1. magnesium thioaluminate (space group R-3m, No. 166): r²SCAN+rVV10 B/G 1.80, longitudinal sound velocity 5.59 km s⁻¹, sound velocity vT (shear mode) 3.16 km s⁻¹, mean sound speed 3.52 km s⁻¹, Debye characteristic temperature 382 K, minimum lattice thermal conductivity κ_min 0.88 W/m·K
2. PdAu6Al2 (space group C2/m, No. 12): r²SCAN (remark: metallic, and in good metals electrons carry most of the heat) B/G 5.10, longitudinal sound velocity 3.36 km s⁻¹, sound velocity vT (shear mode) 1.32 km s⁻¹, mean sound speed 1.50 km s⁻¹, Debye characteristic temperature 174 K, minimum lattice thermal conductivity κ_min 0.51 W/m·K
3. Na2B2S5 (space group Pnma, No. 62): r²SCAN B/G 2.20, longitudinal sound velocity 3.68 km s⁻¹, sound velocity vT (shear mode) 1.96 km s⁻¹, mean sound speed 2.19 km s⁻¹, Debye characteristic temperature 234 K, minimum lattice thermal conductivity κ_min 0.55 W/m·K
4. hilgardite-type Ca2B5O9Br: r²SCAN B/G 1.53, longitudinal sound velocity 6.87 km s⁻¹, sound velocity vT (shear mode) 4.06 km s⁻¹, mean sound speed 4.49 km s⁻¹, Debye characteristic temperature 587 K, minimum lattice thermal conductivity κ_min 1.6 W/m·K
5. CaZn3Si (space group Imma, No. 74): r²SCAN (remark: metallic, and in good metals electrons carry most of the heat) B/G 1.71, longitudinal sound velocity 5.03 km s⁻¹, sound velocity vT (shear mode) 2.89 km s⁻¹, mean sound speed 3.21 km s⁻¹, Debye characteristic temperature 363 K, minimum lattice thermal conductivity κ_min 0.87 W/m·K
6. Ta7Nb2Pd (space group P-1, No. 2): r²SCAN (remark: metallic, and in good metals electrons carry most of the heat) B/G 3.31, longitudinal sound velocity 4.34 km s⁻¹, sound velocity vT (shear mode) 2.02 km s⁻¹, mean sound speed 2.27 km s⁻¹, Debye characteristic temperature 259 K, minimum lattice thermal conductivity κ_min 0.69 W/m·K
7. Sr4YSe5 (space group I4/m): r²SCAN+rVV10 (remark: metallic, and in good metals electrons carry most of the heat) B/G 1.55, longitudinal sound velocity 4.53 km s⁻¹, sound velocity vT (shear mode) 2.67 km s⁻¹, mean sound speed 2.96 km s⁻¹, Debye characteristic temperature 288 K, minimum lattice thermal conductivity κ_min 0.59 W/m·K
8. Sr8ZnGa2 (space group C2/m): r²SCAN (remark: metallic, and in good metals electrons carry most of the heat) B/G 1.66, longitudinal sound velocity 3.02 km s⁻¹, sound velocity vT (shear mode) 1.75 km s⁻¹, mean sound speed 1.94 km s⁻¹, Debye characteristic temperature 170 K, minimum lattice thermal conductivity κ_min 0.32 W/m·K